DFT results

crystal, system, theory, remark, length of the shortest gallium–carbon bond [Å], longest Ga–C bond [Å], minimum adsorbate–substrate bond length d(Ga–O) [Å], max. Ga-O bond length (adsorbate-substrate) [Å], vertical position with respect to the top non-H surface atom prior to adsorption [Å]
"hydroxylated monoclinic ZrO2(-111), with 2.3 terminal OH, 2.3 bridging OH and 2.3 H2O per nm²", "Ga atom (in C2H6Ga; bonded to 2 C, and to 2 O of the surface) of the adsorbed product of the step O-H* + GaMe3 → O-GaMe2* + CH4, coverage 0.75 per nm²", r2SCAN+rVV10, the product may have lower forms, 1.95, 1.96, 1.93, 1.99, 1.1